DFT results

When orthorhombic Sn$_2$CuAg (Pmm2) is calculated with PET-MAD-S 1.6 (machine-learned potential) (remark: without LO-TO splitting), the top zone-centre optical mode is 193 1/cm.